DFT results

Task: estimate the HSE result for Al₄AsSbBi₂ (P2/m, No. 10) (1.5 GPa).
Answer: theoretical band gap 0.00 eV

Task: estimate the WC result for Hg2Zn3S2Se3 (R3m).
Answer: enthalpy of formation -0.49 eV atom⁻¹